Simulation summary

CrRuP [Pnma], biaxially strained by +2.4% in the (001) plane by HLE16 → magnetic moment 0.0 Bohr magnetons per atom
Ca2Nb2SnGe [Cmcm], [010] axis strained uniaxially by +0.5% by r²SCAN+SOC → D(E) averaged from about 0.4 eV below to about 0.4 eV above E_F 0.608 states/eV per atom
Na3AlF6 [I4/mmm] by LDA → electron band mass 0.61 m_0
KPF6 [R-3], shear strain of +3.6% between the [0001] and [11-20] directions by HISS → electron band mass 0.59 m_0
Sr2FeIr4Ge3 [P-4m2], lattice parameters set to Ca2FeIr4Ge3 values by r²SCAN → magnetic moment 0.4 Bohr magnetons per atom
CeGa [Cmcm], biaxially strained by -2% in the (001) plane by LDA+SOC → computed bandgap energy 0.0 eV
Mg3SnSe4 [I-42m] by r²SCAN → atomic volume 29 Å^3/atom
Sc5Cu4Al [P4/mmm], [100] axis strained uniaxially by +3% by r²SCAN+D3(BJ)-ATM → D(E) averaged from about 0.2 eV below to about 0.2 eV above E_F 0.656 states/eV per atom